DFT-r2SCAN run on La2SeO5 [No. 39] finished: volume = 16.8 Å³ per atom